Computed values

vdW-DF-cx gives SrLa2Al2Ge4 (Cm) (remark: doubtful: it includes the strain energy of another functional's geometry) an energy of mixing ΔE_mix (reference states: Sr3Al2Ge4 and La3Al2Ge4, both in space group C2/m) of 27.80 meV atom⁻¹.

DFT (LDA) gives Sr2LaAl2Ge4 (C2/m) (remark: doubtful: it includes the strain energy of another functional's geometry) an energy of mixing ΔE_mix (reference states: Sr3Al2Ge4 and La3Al2Ge4, both in space group C2/m) of 28.96 meV atom⁻¹.